First-principles data

- elementary step *AlF + *H → *Al + *HF over Mo(321): rev-vdW-DF2 Al-F distance in the transition state (breaking bond) 3.01 Å, F-H distance in the transition state (forming bond) 0.96 Å, magnitude of the transition state's imaginary frequency (rigid slab) 32 cm-1, net Bader charge on the adsorbate in the transition state 0.40 e, zero-point correction to the forward barrier 0.04 eV
- surface reaction AlF₂_ads → AlF_ads + F_ads on RhAl(110), Al/Rh termination: rev-vdW-DF2 Al-F distance in the transition state (breaking bond) 2.54 Å, magnitude of the transition state's imaginary frequency (rigid slab) 134 cm-1, net Bader charge on the adsorbate in the transition state 0.03 e, zero-point correction to the forward barrier -0.02 eV
- *Al(CH₃)F → *Al(CH₃) + *F on Al₃Ti(110) (Al-terminated): rev-vdW-DF2 Al-F distance in the transition state (breaking bond) 2.70 Å, magnitude of the transition state's imaginary frequency (rigid slab) 90 cm-1, net Bader charge on the adsorbate in the transition state -0.96 e, zero-point correction to the forward barrier -0.02 eV
- *AlF₂ → *AlF + *F on Al₃Ta(110) (Al-terminated): rev-vdW-DF2 Al-F distance in the transition state (breaking bond) 2.39 Å, magnitude of the transition state's imaginary frequency (rigid slab) 114 cm-1, net Bader charge on the adsorbate in the transition state -0.75 e, zero-point correction to the forward barrier -0.03 eV